r2SCAN meta-GGA predicts that amorphous SiO2/HfO2 with an oxide layer of 50% Li and 50% Zr (remark: a learned potential made the glass) has a threshold shift of -0.485 V, an added thickness of 1.78 Å and an energy per cation from its crystalline oxide of -0.191 eV.
r2SCAN meta-GGA predicts that the a-SiO₂/a-HfO₂ interface with B–Sm oxide interlayer (cation ratio 75:25) (remark: a learned potential made the glass) has a threshold shift of -0.208 V, an added thickness of 2.36 Å and an energy per cation from its crystalline oxide of -0.002 eV.
r2SCAN meta-GGA gives amorphous SiO2/HfO2 with an oxide layer of 75% Nb and 25% Ge (remark: a learned potential made the glass) a threshold shift of -0.160 V, an added thickness of 3.22 Å and an energy per cation from its crystalline oxide of 0.102 eV.
r2SCAN meta-GGA predicts that a-SiO₂/a-HfO₂ (Pb oxide layer) (remark: a learned potential made the glass) has a threshold shift of -0.876 V, an added thickness of 3.10 Å and an energy per cation from its crystalline oxide of -0.447 eV.
r2SCAN meta-GGA predicts that amorphous SiO2/HfO2 with an oxide layer of 75% Lu and 25% Be (remark: a learned potential made the glass) has a threshold shift of -0.246 V, an added thickness of 2.12 Å and an energy per cation from its crystalline oxide of 0.248 eV.
r2SCAN meta-GGA predicts that the a-SiO₂/a-HfO₂ interface with Al–Sc oxide interlayer (cation ratio 75:25) (remark: a learned potential made the glass) has a threshold shift of 0.098 V, an added thickness of 1.99 Å and an energy per cation from its crystalline oxide of 0.401 eV.
r2SCAN meta-GGA predicts that the a-SiO₂/a-HfO₂ interface with Sc–Ga oxide interlayer (cation ratio 75:25) (remark: a learned potential made the glass) has a threshold shift of -0.206 V, an added thickness of 2.12 Å and an energy per cation from its crystalline oxide of 0.262 eV.
r2SCAN meta-GGA gives a-SiO₂/a-HfO₂ (Pr oxide layer) (remark: a learned potential made the glass) a threshold shift of -0.682 V, an added thickness of 2.85 Å and an energy per cation from its crystalline oxide of -0.422 eV.